Crystal & Theory & Result \\
\hline
P63/mmc WS2(0001) on F-43m GaN(110), fit 3 & r2SCAN+rVV10 with HSE06 band edges & VBO (WS$_{2}$ relative to GaN) 0.969 eV; CBO (WS$_{2}$ relative to GaN) -0.531 eV \\
LaYO$_{3}$ (001)/ZnTe (110) junction & r2SCAN+rVV10 & work of separation (WoS) 1.22 J m⁻²; smallest cross-interface atomic separation 1.94 Å; potential step due to the interface dipole -1.61 eV \\
Sr$_{4}$P$_{2}$O (101) on a ZnGeO$_{3}$ (0001) substrate & r2SCAN+rVV10 with HSE06 band edges & VBO (Sr$_{4}$P$_{2}$O relative to ZnGeO$_{3}$) 2.74 eV; CBO (Sr$_{4}$P$_{2}$O relative to ZnGeO$_{3}$) 0.182 eV \\
Nd$_{2}$O$_{3}$ (0001)/NdOCl (001) junction & r2SCAN+rVV10 & work of separation (WoS) 0.343 J m⁻²; smallest cross-interface atomic separation 3.01 Å; potential step due to the interface dipole 0.0582 eV \\